Simulation summary

CdPd<sub>5</sub>AlGa in I4mm, No. 107 | AM05 (remark: doubtful: it includes the strain energy of another functional's geometry) | E<sub>form</sub> -0.62 eV atom⁻¹